Relaxed structures from a DFT study of these cases:
- the reaction YCl3* + NH3(g) → YCl3(NH3)* at a top Y atom (originally bonded to 5 O) on bare bixbyite Y2O3(111)
- the reaction YCl3(NH3)* + 3 H* (on O) → Y vacancy holding 3 H + YCl3(NH3)(g) at a top Y atom (originally bonded to 5 O) on bare bixbyite Y2O3(111)
- the reaction Y* + 3 HCl(g) + NH3(g) → Y vacancy holding 3 H + YCl3(NH3)(g) at a top Y atom (originally bonded to 5 O) on bare bixbyite Y2O3(111)
- the etch reaction 1/2 Y2O3(s) + 3 HCl(g) + NH3(g) → YCl3(NH3)(g) + 1.5 H2O(g) of bulk Y2O3 (Ia-3)
- a top Y atom (originally bonded to 5 O) carrying 3 Cl (the surface has 3 H on its O atoms) on bare bixbyite Y2O3(111)
- a top Y atom (originally bonded to 5 O) carrying 3 Cl and 1 NH3 (the surface has 3 H on its O atoms) on bare bixbyite Y2O3(111)

They can include metastable forms and reference structures, such as a clean host or a free molecule. Learned potentials proposed many of the starting structures, and made any amorphous part.

A slab (Cl3H6NO72Y48), relaxed in r2SCAN+rVV10 with the first 40 atoms held:
130
Lattice="14.9658 0 0 -7.4829 12.9608 0 0 0 27.5" pbc="T T F"
O -0.028 6.558 6
O -1.793 9.699 6
O 1.81 9.658 6
O 3.585 6.307 6.317
O -3.818 6.697 6.316
O 0.222 12.912 6.317
O 9.199 3.11 6.449
O 7.665 6.412 6.45
O 10.955 0.029 6.457
O 5.573 3.434 6.451
O 2.027 3.454 6.459
O 9.457 9.473 6.458
Y -0.003 8.639 6.75
Y 7.278 2.026 6.811
Y 9.565 5.29 6.811
Y 5.596 5.64 6.811
Y -1.866 5.791 6.893
Y 3.394 8.45 6.894
Y -1.538 11.675 6.894
Y 11.103 2.109 7.04
Y 3.754 2.286 7.041
Y 1.62 5.534 7.039
Y 7.582 8.562 7.041
Y -3.504 8.785 7.039
Y 1.873 11.597 7.039
Y 0.318 2.337 7.259
Y -5.621 11.512 7.259
Y 5.294 12.068 7.259
O 1.976 0.774 7.368
O 13.301 1.325 7.368
O 7.161 10.857 7.368
O 5.379 0.816 7.641
O 11.563 4.25 7.64
O 5.496 7.889 7.642
O -0.355 4.382 7.806
O 3.86 10.463 7.805
O -3.515 11.071 7.805
O -1.696 7.598 8.076
O 1.743 7.694 8.076
O -0.058 10.624 8.076
O 5.638 5.282 8.945
O 7.614 2.3 9.012
O 9.221 5.34 9.004
O 3.633 2.457 9.209
O 7.812 8.556 9.214
O 10.94 1.993 9.262
O 2.006 5.105 9.328
O 0.259 2.07 9.433
O -4.05 8.634 9.36
O -5.813 11.674 9.44
O 2.028 12.139 9.373
O 5.507 12.15 9.446
Y 5.587 1.301 9.831
Y 11.154 4.278 9.753
Y 5.781 7.473 9.827
Y 2.124 0.889 9.882
Y 13.113 1.387 9.857
Y 7.343 4.38 9.9
Y 7.197 10.645 9.856
Y 0.035 4.282 10.017
Y -3.748 10.779 10.014
Y 3.73 10.783 10.024
Y 3.92 4.462 10.197
Y 1.832 7.231 10.212
Y 9.389 7.276 10.239
Y -2.058 7.741 10.216
Y 0.25 10.877 10.241
Y 9.104 1.088 10.257
O -0.247 6.42 10.608
O 1.974 9.462 10.58
O -1.735 9.931 10.629
O 4.028 0 10.706
O 12.946 3.489 10.68
O 5.442 9.464 10.682
O 7.16 0.027 10.853
O -3.577 6.219 10.851
O 3.933 6.683 10.856
O 5.794 3.219 11.022
O 7.313 6.348 11.021
Cl 9.312 3.849 11.736
O 13.208 0.937 11.996
O 1.645 1.099 12.036
O 7.598 10.87 11.988
O 0.262 4.058 12.217
O -4.053 10.522 12.163
O 3.636 11.096 12.231
O 3.412 4.25 12.273
O 9.51 0.842 12.388
O 9.465 7.613 12.399
O 1.633 7.388 12.517
O -1.759 7.782 12.564
O 0.23 10.635 12.634
Y 2.162 9.525 12.796
Y -1.749 3.1 12.94
Y -0.163 6.147 12.858
Y -2.012 9.992 12.886
Y 5.602 9.912 12.99
Y -4.005 12.825 13.006
Y 3.632 6.392 13.119
Y -3.555 6.689 13.116
Y -0.087 12.851 13.096
Y 5.415 3.281 13.199
Y 7.508 6.64 13.201
Y 7.519 12.801 13.153
Y 11.568 0.053 13.252
Y 1.929 3.001 13.274
Y 9.171 9.789 13.307
O -2.067 5.17 13.57
O 5.675 5.459 13.595
O 3.99 8.51 13.552
O -2.028 12.074 13.579
O 7.215 2.057 13.714
O 3.802 1.941 13.778
O 7.241 8.634 13.752
O 11.49 2.171 13.98
Y 9.354 2.416 14.033
O 5.743 11.85 14.022
O -5.692 11.864 14.052
O -0.054 2.03 14.26
O -3.743 8.77 14.341
O 1.806 5.208 14.359
Cl 9.386 5.271 14.764
Cl 1.887 12.552 15.142
H -0.275 1.951 15.192
H 1.726 5.317 15.311
H -3.647 8.806 15.297
N 9.352 2.477 16.535
H 10.31 2.272 16.802
H 8.773 1.746 16.935
H 9.098 3.362 16.957

A slab (Cl3H6NO72Y48), relaxed in r2SCAN+rVV10 with the first 40 atoms held:
130
Lattice="14.9658 0 0 -7.4829 12.9608 0 0 0 27.5" pbc="T T F"
O -0.028 6.558 6
O -1.793 9.699 6
O 1.81 9.658 6
O 3.585 6.307 6.317
O -3.818 6.697 6.316
O 0.222 12.912 6.317
O 9.199 3.11 6.449
O 7.665 6.412 6.45
O 10.955 0.029 6.457
O 5.573 3.434 6.451
O 2.027 3.454 6.459
O 9.457 9.473 6.458
Y -0.003 8.639 6.75
Y 7.278 2.026 6.811
Y 9.565 5.29 6.811
Y 5.596 5.64 6.811
Y -1.866 5.791 6.893
Y 3.394 8.45 6.894
Y -1.538 11.675 6.894
Y 11.103 2.109 7.04
Y 3.754 2.286 7.041
Y 1.62 5.534 7.039
Y 7.582 8.562 7.041
Y -3.504 8.785 7.039
Y 1.873 11.597 7.039
Y 0.318 2.337 7.259
Y -5.621 11.512 7.259
Y 5.294 12.068 7.259
O 1.976 0.774 7.368
O 13.301 1.325 7.368
O 7.161 10.857 7.368
O 5.379 0.816 7.641
O 11.563 4.25 7.64
O 5.496 7.889 7.642
O -0.355 4.382 7.806
O 3.86 10.463 7.805
O -3.515 11.071 7.805
O -1.696 7.598 8.076
O 1.743 7.694 8.076
O -0.058 10.624 8.076
O 5.634 5.28 8.945
O 7.614 2.3 9.01
O 9.223 5.334 9.008
O 3.639 2.458 9.205
O 7.808 8.559 9.22
O 10.941 1.986 9.264
O 2.006 5.11 9.325
O 0.262 2.063 9.435
O -4.053 8.631 9.358
O -5.814 11.664 9.441
O 2.03 12.142 9.377
O 5.506 12.143 9.442
Y 5.585 1.305 9.829
Y 11.175 4.27 9.766
Y 5.778 7.459 9.818
Y 2.137 0.885 9.863
Y 13.117 1.385 9.868
Y 7.339 4.38 9.901
Y 7.199 10.655 9.866
Y 0.029 4.288 10.023
Y -3.745 10.778 10.009
Y 3.729 10.79 10.014
Y 9.094 1.097 10.241
Y 3.908 4.458 10.212
Y 1.829 7.231 10.211
Y 9.389 7.271 10.241
Y -2.059 7.74 10.217
Y 0.245 10.878 10.243
O -0.25 6.438 10.597
O 1.983 9.476 10.586
O -1.736 9.933 10.631
O 12.959 3.462 10.695
O 5.434 9.451 10.679
O -3.438 12.951 10.691
O 7.164 0.029 10.854
O -3.577 6.216 10.855
O 3.931 6.685 10.857
O 5.794 3.216 11.025
O 7.308 6.347 11.024
Cl 9.307 3.851 11.734
O 13.152 0.849 12.008
O 1.685 1.055 11.997
O 7.518 10.909 12.018
O 0.294 4.12 12.19
O -4.068 10.525 12.157
O 3.412 4.253 12.285
O 3.69 11.098 12.252
O 9.5 0.847 12.385
O 9.453 7.616 12.402
O 1.634 7.406 12.516
O -1.77 7.788 12.561
O 0.237 10.64 12.635
Y 2.161 9.523 12.794
Y -0.164 6.154 12.863
Y 5.594 9.861 12.916
Y -2.027 9.989 12.886
Y -1.667 3.064 13.037
Y -4.002 12.835 12.999
Y 3.617 6.368 13.121
Y -3.551 6.68 13.118
Y -0.102 12.855 13.096
Y 0.093 0.015 13.17
Y 11.459 0.123 13.197
Y 5.376 3.282 13.201
Y 7.501 6.64 13.2
Y 1.843 2.983 13.328
Y 9.146 9.822 13.289
O 4.003 8.51 13.54
O -2.055 5.177 13.588
O 5.672 5.465 13.603
O -2.029 12.068 13.578
O 7.203 2.055 13.719
O 3.783 1.933 13.774
O 7.216 8.646 13.75
O 11.439 2.174 13.976
Y 9.316 2.469 14.049
O -5.708 11.88 14.048
O -0.032 2.022 14.056
O 5.695 11.842 14.245
O -3.755 8.782 14.333
O 1.794 5.238 14.362
Cl 9.366 5.279 14.777
Cl 1.901 12.532 15.142
H 5.779 11.741 15.197
H 1.693 5.321 15.314
H -3.655 8.821 15.289
N 9.445 2.507 16.543
H 10.446 2.479 16.711
H 9.046 1.679 16.971
H 9.08 3.327 17.014

A slab (Cl3H6NO72Y48), relaxed in r2SCAN+rVV10 with the first 40 atoms held:
130
Lattice="14.9658 0 0 -7.4829 12.9608 0 0 0 27.5" pbc="T T F"
O -0.028 6.558 6
O -1.793 9.699 6
O 1.81 9.658 6
O 3.585 6.307 6.317
O -3.818 6.697 6.316
O 0.222 12.912 6.317
O 9.199 3.11 6.449
O 7.665 6.412 6.45
O 10.955 0.029 6.457
O 5.573 3.434 6.451
O 2.027 3.454 6.459
O 9.457 9.473 6.458
Y -0.003 8.639 6.75
Y 7.278 2.026 6.811
Y 9.565 5.29 6.811
Y 5.596 5.64 6.811
Y -1.866 5.791 6.893
Y 3.394 8.45 6.894
Y -1.538 11.675 6.894
Y 11.103 2.109 7.04
Y 3.754 2.286 7.041
Y 1.62 5.534 7.039
Y 7.582 8.562 7.041
Y -3.504 8.785 7.039
Y 1.873 11.597 7.039
Y 0.318 2.337 7.259
Y -5.621 11.512 7.259
Y 5.294 12.068 7.259
O 1.976 0.774 7.368
O 13.301 1.325 7.368
O 7.161 10.857 7.368
O 5.379 0.816 7.641
O 11.563 4.25 7.64
O 5.496 7.889 7.642
O -0.355 4.382 7.806
O 3.86 10.463 7.805
O -3.515 11.071 7.805
O -1.696 7.598 8.076
O 1.743 7.694 8.076
O -0.058 10.624 8.076
O 5.692 5.261 9.004
O 9.193 5.348 9.033
O 7.596 2.266 9.07
O 11.006 1.895 9.219
O 3.615 2.476 9.199
O 7.815 8.585 9.201
O 2.007 5.138 9.331
O -4.074 8.638 9.334
O -5.818 11.668 9.421
O 2.022 12.143 9.396
O 0.278 2.092 9.45
O 5.526 12.151 9.456
Y 2.141 0.873 9.794
Y 5.622 1.321 9.833
Y 11.033 4.198 9.84
Y 5.826 7.451 9.79
Y 13.093 1.392 9.863
Y 7.195 10.655 9.864
Y 0.022 4.322 9.975
Y -3.777 10.779 9.988
Y 3.721 10.775 9.995
Y 3.946 4.489 10.17
Y 1.82 7.277 10.189
Y 9.357 7.266 10.194
Y -2.135 7.758 10.167
Y 0.243 10.889 10.215
Y 9.137 1.189 10.305
Y 7.506 4.294 10.356
O -0.262 6.502 10.553
O 1.962 9.469 10.627
O -1.791 9.946 10.587
O -1.97 3.503 10.683
O 5.464 9.469 10.691
O -3.427 12.949 10.658
O 3.924 6.77 10.803
O 11.342 6.205 10.866
O 7.209 0.028 10.956
O 7.327 6.438 11.047
O 5.633 3.177 11.053
O 9.493 3.354 11.19
O 1.672 0.959 11.945
O 7.626 10.944 12.027
O 13.011 0.988 12.077
O 0.354 4.228 12.219
O -4.124 10.622 12.169
O 3.639 11.162 12.15
O 9.462 7.691 12.349
O 3.367 4.423 12.367
O -1.845 7.832 12.494
O 9.385 0.971 12.599
O 0.126 10.521 12.555
Y -0.289 6.303 12.725
O 1.599 7.395 12.717
O 7.506 4.22 12.763
Y -2.089 10 12.841
Y -1.514 3.161 12.908
Y 2.155 9.65 12.883
Y -3.891 12.863 12.878
Y 3.706 6.619 12.985
Y 5.646 9.941 12.965
Y 1.89 2.81 13.086
Y -3.606 6.714 13.07
Y 0.074 12.598 13.145
Y 5.33 3.576 13.186
Y 7.459 6.516 13.222
Y 9.114 9.692 13.237
Y 7.354 12.959 13.151
Y 3.902 12.888 13.333
Y 9.11 3.024 13.383
O -2.068 5.204 13.506
O 3.816 1.954 13.642
O 3.978 8.676 13.569
O -1.99 12.058 13.569
O 7.234 8.637 13.736
O 5.482 5.717 13.792
O 0.049 2.042 13.972
O 5.671 11.875 14.04
O -5.696 11.933 14.227
O -3.773 8.838 14.304
O 2.007 11.666 14.364
Cl 6.892 1.783 14.674
Cl 11.553 2.333 14.717
Cl 9.573 5.615 14.81
H -5.624 12.11 15.17
H -3.691 8.783 15.26
H 1.995 11.532 15.316
N 9.062 3.03 16.128
H 9.028 2.092 16.512
H 8.241 3.514 16.474
H 9.877 3.492 16.514
